crystal, space group, case, method, result
Pt5Cu7, Cm, biaxially strained by +3% in the (001) plane, TM, density of states within about 0.4 eV of the Fermi level 0.652 states/eV per atom
Co3FeSe4S4, C2/m, -, r2SCAN+rVV10, density of states within about 0.4 eV of the Fermi level 0.582 states/eV per atom; spin polarisation near the Fermi level -8.86 %; largest spin moment on one atom 2.297 μB